PBEsol on r2SCAN+rVV10 geometries gives a (111) superlattice of rock-salt MgO and CaO (2 and 2 cation planes in turn, stress-free, space group R-3m, pseudocubic axes a ≤ b ≤ c) (remark: not checked against measurements) a mean Born effective charge of O along a of -2.20 e, a mean Born effective charge of O along b of -2.20 e and a mean Born effective charge of O along c of -2.20 e.

one-shot HSE06 on r2SCAN+rVV10 orbitals and geometries predicts that an unsupported w-AlN(10-10) film (P6_3mc, 6 cation layers) (1 Ga_Al in a bare 3×2 cell of 92 Å², dopants in the first cation layer) (remark: the same calculation in r2SCAN+rVV10 missed its lab check) has a segregation energy from the film's middle (negative if favorable) of -0.361 eV per Ga.

optB86b-vdW on r2SCAN geometries gives the Al interstitial (Al_i) in Si2Ti in No. 63 (remark: not checked against measurements; it pushes an atom of Si off its site) a solution energy (against bulk Al) of 4.12 eV.

HSE06//r2SCAN+rVV10 predicts that the removal of one surface atom as H2O(g) on tetragonal SrTiO3(001) (TiO2 termination), clean at the outset, carrying 7.4 adsorbed HF per nm² (A = 1.21 nm² per surface cell) (remark: not checked against measurements; a rebuilt layer, which a real surface needn't reach; an upper bound) has a removal energy (at the easiest site found, with any ligands taken from the surface) of 0.67 eV.

harmonic transition-state theory on optB88-vdW//rev-vdW-DF2 gives the reaction CH3OH* → CH3* + OH* on Mo(321) precovered with 2.7 CH2CHCH2 per nm² (1.11 nm² cell) (remark: the same calculation in rev-vdW-DF2 missed its lab check on clean surfaces' barriers; a structure isn't fully relaxed; any barrier to entering the layer is left out) a log10 of the reaction probability per collision from the gas (300 °C, if the layer doesn't block it) of -1.8.

DD-PBE0 on HSE06 geometries predicts that the Si–O complex (Si_C–O_i) in 4H-CSi (4H polytype, charge +1, spin 1/2, on the quasi-cubic site of C, about C1 symmetry, nucleus: Si with 1 O at 1.65 Å and 3 C at 1.85 to 1.86 Å, 2.79 Å from the atom with the most spin) (remark: this charge is never the stable one; the isotropic part lacks core polarization) has an isotropic ²⁹Si hyperfine coupling a of -47.4 MHz and an axial ²⁹Si hyperfine coupling b (A∥ = a + 2b) of -5.68 MHz.

rev-vdW-DF2 gives SiH2CH3 on the N(CH3)2-modified TaSi2(10-12) slab (silicon termination, initial N(CH3)2 surface density 3.9 per nm²) (lateral cell area: 1.53 nm²) (remark: this method missed its lab check on clean surfaces; the surface itself rearranges) a formation energy (against CH4(g), SiH4(g) and H2(g)) of -0.52 eV and a change in adsorption energy from the clean surface (positive if weaker) of 0.32 eV.

LAK on r2SCAN geometries gives an O atom (bonded to 2 In and 2 Zn; 2.77 Å from the defect) at an O vacancy with one H 2.2 Å away (charge -1; as H on metal; the missing O was bonded to 2 In and 1 Zn; the metals nearest to the vacant site are In at 1.6 Å, In at 1.8 Å, Zn at 2.3 Å, In at 3.2 Å and In at 3.3 Å) in amorphous In-Zn oxide (In:Zn = 1:1) (remark: such values missed their lab check; a learned potential made the glass; the structure isn't a minimum in HSE06; it may ionize in a larger cell; metals trap two of the electrons, and in HSE06 such forms are almost never as stable as charge +1) a quadrupole coupling C_Q of ¹⁷O of 2.61 MHz.

DFT-r2SCAN gives the antipolar Pbca phase of HfO2 with Er substituted on 6.25% of the cation sites and 1.56% of the O sites vacant for charge compensation (Hf30Er2O63 SQS supercell, one configuration, matched to the polar phase's (001) plane at 0% biaxial strain, own lowest-energy orientation) (remark: not checked against measurements; 4f levels left out) a computed band gap (counting any defect levels) of 4.48 eV.

DFT-HSE06 gives Pt on Si's site next to interstitial C in diamond cubic Si in Fd-3m (net spin 0 μB at charge 0 and 1 μB at charge -1, in a metastable form at charge -1) (remark: the same atoms are lower as another defect; the spin is unsure) a transition level above valence band (0/-1) of 0.75 eV and a transition level below conduction band (0/-1) of 0.40 eV.

DFT-HSE06 gives the vacancy–O complex (Va_Si–O_i) in zinc blende Si0.5Ge0.5 (ordered alloy, total magnetic moment 1 μB for q = -1 and 0 μB for q = -2) (remark: the same atoms are lower as another defect) a transition level above valence band (-1/-2) of 0.86 eV and a transition level below conduction band (-1/-2) of 0.23 eV.

RPBE ΔSCF on r2SCAN+rVV10 geometries predicts that a surface Cu atom (bonded to 9 Cu, and to N of the adsorbate; 0.3 Å above the adsorbate-free surface's top heavy atom; one of 2 alike) beside intact adsorbed Zr(NEtMe)4 on bare Cu(111) (coverage 0.67 per nm²) (remark: its lab check passed, but had no case like this) has a core-level Cu 2p3/2 binding energy (from the Fermi level, calibrated to one measured line) of 932.56 eV and a core-level Cu 2p3/2 binding-energy shift (relative to the substrate's own line) of -0.25 eV.

LAK on r2SCAN geometries gives a Zn atom (bonded to 4 O; 3.76 Å from the defect) at an O vacancy (charge 0; the missing O was bonded to 1 Ga and 2 Zn; nearest metals Ga at 1.5 Å, Zn at 1.5 Å, Zn at 1.9 Å, Ga at 3.0 Å and Zn at 3.3 Å) in amorphous Ga-Zn-O with Ga:Zn = 1:2 (remark: such values missed their lab check; a learned potential made the glass) a quadrupole coupling C_Q of ⁶⁷Zn of 14.4 MHz.

DFT-r2SCAN gives the Si–vacancy complex (SiHf–VO) in ferroelectric orthorhombic HfO2 (charge +1, at a 4-fold site of O, C1 symmetry, atom: the defect's Si, with 6 O as neighbours) an on-site force constant (stiffest axis, with all other atoms held) of 27.3 eV/Å², an on-site force constant (middle axis, with all other atoms held) of 20.4 eV/Å² and an on-site force constant (softest axis, with all other atoms held) of 16.8 eV/Å².

DFT-r2SCAN predicts that Re on the Zn site (ReZn) in OZn (ground-state configuration in each charge state) (remark: not checked against measurements) has a lowest principal value of the elastic dipole (positive if it expands the crystal) (charge +3, Fermi level at the valence band top) of 13.1 eV, a middle principal value of the elastic dipole (positive if it expands the crystal) (charge +3, Fermi level at the valence band top) of 19.6 eV and a highest principal value of the elastic dipole (positive if it expands the crystal) (charge +3, Fermi level at the valence band top) of 19.6 eV.

PW6B95-D3(BJ)//ωB97X-D3(BJ) predicts that the pre-reaction complex of the gas-phase protolysis InF3 + HBr → InBrF2 + HF (singlet spin state) (remark: not checked against measurements) has an enthalpy at 298 K relative to the separated reactants of -47.3 kJ/mol.